Calculated properties

Sr2ZrSnO6 [#225]; r2SCAN meta-GGA; incompressibility: 168 GPa
Mg3Ag2Ga4Al2 [P-3m1]; r2SCAN meta-GGA; incompressibility: 69 GPa
CoPd5Se [#123]; r2SCAN meta-GGA; incompressibility: 152 GPa
DyRh3Si2 [#191]; r2SCAN meta-GGA; incompressibility: 193 GPa
Ag6Ga2Al3 [#166]; r2SCAN meta-GGA; incompressibility: 97 GPa
YPd12In3 [P4/mmm]; r2SCAN meta-GGA; incompressibility: 153 GPa
Mg2Zn3SeS4 [#119]; r2SCAN meta-GGA; incompressibility: 68 GPa
NbVMn2 [#225]; r2SCAN meta-GGA; incompressibility: 98 GPa